Computed values

PtSn4Se10 [P-3m1, No. 164]
functional: rev-vdW-DF2
mean atomic volume: 25 Å³/atom